ZnCoFeO4 [Imma, No. 74] was studied in r2SCAN+U, where its B_0 equals 184 GPa. ordered Rb2Hg1.5Zn1.5GeSe6 [C2/c, No. 15] was studied in DFT (r2SCAN), where its shear modulus G equals 12 GPa and its Young's modulus E equals 32 GPa. Within DFT (r2SCAN), WTc [P42/mmc, No. 131] is found to have a ρ_calc of 15.33 g/cm^3, an energy above the lowest-energy combination of other phases of 90 meV/atom, a cohesive energy E_c of 7.02 eV per atom and a Fermi-level density of states of 0.95 per eV per atom. Within hybrid DFT (HSE06), Li6TaTe3SeI3 [R3, No. 146] is found to have a computed band-gap energy of 2.80 eV. Within DFT (r2SCAN), Sc2Au3Al5 [Cmc21, No. 36] is found to have an electrical resistivity at 300 K of 26.6 μΩ·cm. Within Boltzmann equation in r2SCAN, ordered CdSe0.25S0.75 [P-43m, No. 215] (temperature: 300, grain: 50) is found to have a mean κ_lat at room temperature obtained by solving the phonon Boltzmann equation with r2SCAN force constants of 8.83 W m-1 K-1, a smallest eigenvalue of the κ_L tensor at room temperature (r2SCAN-BTE) of 8.83 W m-1 K-1, a ratio of maximum to minimum directional lattice thermal conductivity at room temperature from the Boltzmann transport equation with the r2SCAN functional of 1.00, a mean phonon Γ/ω at room temperature (r2SCAN BTE) of 1.67 %, a wave-like tunneling fraction of the lattice thermal conductivity at room temperature from the Boltzmann transport equation with r2SCAN of 1.96 % and a direction-averaged κ_L (r2SCAN, 300 K, 50 nm grains) of 2.8 W m-1 K-1. ScHfN2 [R-3m, No. 166] was studied in Eliashberg theory (on r2SCAN's linear response, with PBEsol's spin-orbit correction), where its Sommerfeld coefficient γ (r2SCAN, SOC-corrected where applicable) equals 2.95 mJ/(mol K²), its superconducting transition temperature from anisotropic Eliashberg theory in r2SCAN, including any correction for spin-orbit coupling equals 1.5 K, its electron-phonon coupling constant equals 0.44, its isotropic Migdal–Eliashberg critical temperature equals 1.3 K, its clean-limit London penetration depth (r2SCAN, with any spin-orbit correction) equals 35 nm and its ξ_clean (r²SCAN, incl. spin-orbit coupling correction, if any) equals 689 nm. Within r2SCAN+U, Rb6MnInO6 [P2/m, No. 10] is found to have a largest local moment of 3.19 μB, a saturation magnetic polarisation J_s of 0.00 T and an E(lowest non-FM order) − E(FM) of -18 meV per magnetic atom. Within DFT (r2SCAN), Be9O6N2 [P63/mmc, No. 194] is found to have a magnetic moment of 0.00 Bohr magnetons per atom. Li3MgZrNb3W4O24 [P2, No. 3] was studied in DFT (r2SCAN), where its formation enthalpy equals -2.67 eV per atom. Within r2SCAN+rVV10, SrDyAuTe3 [Pnma, No. 62] is found to have a formation enthalpy of -1.38 eV per atom. TiSn3Ge4O16 [P2, No. 3] was studied in r2SCAN with the gap of HSE06, with independent particles, where its maximum principal long-wavelength index of refraction equals 2.05 and its single-oscillator energy E_0 equals 9.2 eV. In experiments on SrHfO3 (Pnma), the formation enthalpy is -426.26 kcal/mol (298 K). cubic strontium hafnate was studied in PBE0, where its formation enthalpy equals -3.44 eV per atom. Within DFT (r2SCAN), the (010) facet of Hg2MoO4 (mercurous molybdate) [C2/c, No. 15] is found to have a surface energy σ of 0.22 J m-2. MnIr2Al3 [P-3m1, No. 164] was studied in DFT (r2SCAN), where its largest local moment equals 3.62 μB, its saturation magnetic polarisation J_s equals 0.00 T, its magnitude of the spin polarisation P at the Fermi energy equals 0.00 % and its E(lowest non-FM order) − E(FM) equals -65 meV per magnetic atom. VF2 (vanadium(II) fluoride) [P-3m1, No. 164] was studied in r2SCAN+U+rVV10, where its formation enthalpy equals -2.89 eV per atom. CaTa2SbO3N3 [R3] was studied in DFT (r2SCAN), where its computed band-gap energy equals 1.30 eV. Within DFT (r2SCAN), BaO3 [Aea2, No. 41] is found to have a B_0 of 54 GPa. CuNi8F24 [P1, No. 1] was studied in DFT (r2SCAN), where its ρ_calc equals 4.47 g/cm^3, its energy above the lowest-energy combination of other phases equals 43 meV/atom and its cohesive energy E_c equals 3.84 eV per atom. Within DFT (r2SCAN), LiMn3Te4 [P-43m, No. 215] is found to have a shear modulus G of 6 GPa and a Young's modulus E of 18 GPa. Within r2SCAN+rVV10, ordered Sn0.4Ge0.6Te [R3m, No. 160] is found to have a magnetic moment of 0.00 Bohr magnetons per atom. Within DFT (r2SCAN), Li4Al2Ti5Nb4O25 [P1] is found to have a magnetic moment of 0.00 Bohr magnetons per atom. Sn3IrF3 [R-3c] was studied in DFT (r2SCAN), where its formation enthalpy equals -1.71 eV per atom. Within DFT (r2SCAN), Ag5Te4 [Pmm2, No. 25] is found to have a shear modulus G of 9 GPa and a Young's modulus E of 24 GPa.